Calculated properties

At the r2SCAN+D3(BJ) level, AuGaSSe (Cm) (-0.5% biaxial strain in the (001) plane) shows a longest distance from Ga to its first shell of neighbours of 2.534 Å and a strain normal to the (001) plane of 0.730 %. At the PBE level, Ga6AlN7 (C2/m, #12) (ε_biax = -0.5% in the (100) plane) shows a longest distance from Ga to its first shell of neighbours of 2.173 Å and a strain normal to the (100) plane of 0.435 %. At the r²SCAN level, Ga3AlP4 (Cm) (+2% biaxial strain in the (010) plane) shows a longest distance from Ga to its first shell of neighbours of 2.401 Å and a strain normal to the (010) plane of -0.959 %. According to r²SCAN, In4Ga2As3Sb3 (C2, #5) (uniaxially strained by +1.2% along [001]) has a longest distance from Ga to its first shell of neighbours of 2.671 Å and a mean transverse strain of -0.375 %. According to PBE, GaTa (Cmmm) (-3% uniaxial strain along [010]) has a longest distance from Ga to its first shell of neighbours of 3.002 Å and a mean transverse strain of 1.123 %. At the PBEsol level, ZnGaAlO4 (Imma, #74) (ε_biax = -1.2% in the (001) plane) shows a longest distance from Ga to its first shell of neighbours of 2.012 Å and a strain normal to the (001) plane of 1.368 %. According to r²SCAN, GaAl4P5 (Imm2) (-0.5% uniaxial strain along [010]) has a longest distance from Ga to its first shell of neighbours of 2.369 Å. According to PBE, ScGaO3 (C2/m, #12) (ε_biax = +2.4% in the (010) plane) has a longest distance from Ga to its first shell of neighbours of 1.914 Å and a strain normal to the (010) plane of -1.281 %. At the PBE level, alpha-Ga (under 8 GPa) shows a longest distance from Ga to its first shell of neighbours of 2.708 Å and a change in volume of -11.32 %. At the PBEsol level, In2GaAlN4 (Pm, #6) (uniaxially strained by -1% along [001]) shows a longest distance from Ga to its first shell of neighbours of 2.031 Å and a mean transverse strain of 0.277 %. According to PBE, Ga2SiO5 (Pnma, #62) (ε_biax = -2% in the (010) plane) has a longest distance from Ga to its first shell of neighbours of 2.031 Å and a strain normal to the (010) plane of 1.270 %. According to PBEsol, In2GaPAs2 (Cm, #8) (ε_biax = -1% in the (001) plane) has a longest distance from Ga to its first shell of neighbours of 2.470 Å and a strain normal to the (001) plane of 0.867 %.